the gas-phase ion-pair formation e⁻ + TeH(NHMe) → Te(NHMe)⁺ + H⁻ + e⁻ was studied in ωB97M-V//ωB97X-D3(BJ) (remark: not checked against measurements; a ground state's spin is unsure; spin-contaminated), where its 0 K thermochemical threshold energy equals 9.55 eV. Within r²SCAN-D4//ωB97X-D3(BJ), the gas-phase dissociative electron attachment e⁻ + Ge(tBu)Cl3 → Ge(tBu)Cl2 + Cl⁻ (remark: not checked against measurements) is found to have a 0 K thermochemical threshold energy of 0.34 eV. Within ωB97M-V//ωB97X-D3(BJ), the gas-phase ion-pair formation e⁻ + Si(SiMe3)Cl2 → Si(SiMe3)Cl⁺ + Cl⁻ + e⁻ (remark: not checked against measurements) is found to have a 0 K thermochemical threshold energy of 7.41 eV. the gas-phase dissociative electron attachment e⁻ + CrO2Br → CrO2⁻ + Br was studied in ωB97M-V//ωB97X-D3(BJ) (remark: not checked against measurements; unsure, as CCSD(T) disagrees), where its 0 K thermochemical threshold energy equals 0.27 eV. the gas-phase electron-impact dissociative ionization SnCl(NH2) + e⁻ → NH2⁺ + SnCl + 2e⁻ was studied in CCSD(T)//ωB97X-D3(BJ) (remark: not checked against measurements), where its 0 K thermochemical threshold energy equals 14.41 eV. Within B2GP-PLYP-D3(BJ)//ωB97X-D3(BJ), the gas-phase dissociative electron attachment e⁻ + TiCp2Cl2 → TiCp2Cl + Cl⁻ (remark: not checked against measurements) is found to have a 0 K thermochemical threshold energy of 0.02 eV. dissociative electron attachment to gas-phase VH3 yielding H⁻ and VH2 was studied in r²SCAN-D4//ωB97X-D3(BJ) (remark: not checked against measurements), where its 0 K thermochemical threshold energy equals 1.63 eV. the gas-phase dissociative electron attachment e⁻ + C2HCl3 → CHClCCl⁻ (as loosely held pieces) + Cl (parent molecule: trichloroethylene) was studied in r²SCAN-D4//ωB97X-D3(BJ) (remark: not checked against measurements), where its 0 K thermochemical threshold energy equals 1.05 eV. Within B2GP-PLYP-D3(BJ)//ωB97X-D3(BJ), the gas-phase dissociative electron attachment e⁻ + CH3C≡CH → C2H + CH3⁻ (parent molecule: propyne) (remark: not checked against measurements) is found to have a 0 K thermochemical threshold energy of 5.53 eV. HF(g) + e⁻ → F⁻(g) + H(g) was studied in B2GP-PLYP-D3(BJ)//ωB97X-D3(BJ) (remark: not checked against measurements), where its 0 K thermochemical threshold energy equals 2.33 eV. Within ωB97M-V//ωB97X-D3(BJ), the polar dissociation of an isolated CuCl(C2H4) molecule to Cu(C2H4)⁺ and Cl⁻ by electron impact (remark: not checked against measurements) is found to have a 0 K thermochemical threshold energy of 7.36 eV. Within CCSD(T)//ωB97X-D3(BJ), the gas-phase dissociative ionization e⁻ + ZrMeF2 → ZrMeF⁺ + F + 2 e⁻ (remark: not checked against measurements) is found to have a 0 K thermochemical threshold energy of 13.67 eV.